- orthorhombic Rb₂CoS₂ (Ibam, No. 72), substitutional P on the S site (P(S)), 25% P doping: DFT (r2SCAN) (remark: not the ground state) electronic DOS in a window of about ±0.4 eV centered on the Fermi energy 0.230 states/eV per atom, spin polarization near E_F -3.24 %, total magnetic moment per cell 6.997 Bohr magnetons, largest local spin magnetic moment μ_spin 2.491 Bohr magnetons
- tetragonal HfPd₉Zn₂ (P4/mmm, No. 123), substitutional In on the Pd site (In(Pd)) (site 2 of 4), 1-in-36 replacement: DFT (r2SCAN) electronic DOS in a window of about ±0.4 eV centered on the Fermi energy 0.671 states/eV per atom
- C15 ScIr₂: WC electronic DOS in a window of about ±0.4 eV centered on the Fermi energy 0.803 states/eV per atom
- monoclinic Zr₂TiSnS₈ (P2/m, No. 10): rVV10 electronic DOS in a window of about ±0.4 eV centered on the Fermi energy 0.163 states/eV per atom
- tetragonal MgSc₃Ru₂ (P4/mmm, No. 123), substitutional Ag on the Mg site (Ag(Mg)), 25% Ag doping: r²SCAN+SOC electronic DOS in a window of about ±0.4 eV centered on the Fermi energy 0.524 states/eV per atom
- triclinic TaW (P1̄, No. 2), substitutional Zr on the Ta site (Zr(Ta)) (site 3 of 4), 1-in-16 replacement: hybrid DFT (HSE06) electronic DOS in a window of about ±0.4 eV centered on the Fermi energy 0.605 states/eV per atom
- tetragonal CaFe₂SiP (I4mm, No. 107), neutral Ca monovacancy (V(Ca)), 25 atoms/cell: hybrid DFT (HSE06) (remark: doubtful: the cells may be in different spin or electronic states, so their differences needn't come from the stated change) electronic DOS in a window of about ±0.4 eV centered on the Fermi energy 0.234 states/eV per atom, total magnetic moment per cell 24.96 Bohr magnetons
- monoclinic La₄BiAs₂Te (P2/m, No. 10): BEEF-vdW electronic DOS in a window of about ±0.4 eV centered on the Fermi energy 0.397 states/eV per atom
- tetragonal Ir₅Co₄ (I4/mmm, No. 139), neutral N interstitial defect (Nᵢ), 27 atoms/cell: DFT (PBEsol) (remark: not the ground state) electronic DOS in a window of about ±0.4 eV centered on the Fermi energy 1.324 states/eV per atom, spin polarization near E_F 3.38 %, total magnetic moment per cell 12.8 Bohr magnetons, largest local spin magnetic moment μ_spin 1.304 Bohr magnetons
- tetragonal Pt₄GaSn (P4/mmm, No. 123), substitutional Zn on the Ga site (Zn(Ga)), 1-in-4 replacement: hybrid DFT (HSE06) electronic DOS in a window of about ±0.4 eV centered on the Fermi energy 0.282 states/eV per atom
- monoclinic TiO (Pm, No. 6), substitutional N on the O site (N(O)) (site 1 of 9), 1-in-18 replacement: GFN1-xTB (tight binding) electronic DOS in a window of about ±0.4 eV centered on the Fermi energy 1.240 states/eV per atom
- Ti3Mo2Al2C3 (R3m): MGGAC electronic DOS in a window of about ±0.4 eV centered on the Fermi energy 0.421 states/eV per atom